Computed values

A neutral Ga-site vacancy (V$_{\mathrm{Ga}}$) in ZrNi$_4$Ga intermetallic (space group F$\bar{4}$3m) (24-atom cell, from the pure elements) was studied in HSE06 hybrid DFT (remark: doubtful: it includes the strain energy of another functional's geometry), where its formation energy equals 2.11 eV.